ZrCrP in P4/nmm, No. 129 by r²SCAN → mean Bader charge (Zr) 1.37 e, mean Bader charge (Cr) 0.49 e, mean Bader charge (P) -1.86 e
LaAl12 in I4/mmm, No. 139 by r²SCAN → elastic constant (C11) 150 GPa, elastic constant (C12) 51.7 GPa, elastic constant (C13) 55.6 GPa, elastic constant (C33) 125 GPa, elastic constant (C44) 37.2 GPa, elastic constant (C66) 21.6 GPa
AlZr6N4 in Cmcm, No. 63 by r²SCAN → field gradient Vzz (Al) 1.71 ×10²¹ V/m², field gradient's asymmetry (Al) 0.02, quadrupole coupling size (Al) 6.08 MHz, highest NQR line (Al) 1.82 MHz
Cu2FeScO4 in P-3m1 by r2SCAN+U → Curie Weiss temperature -84 K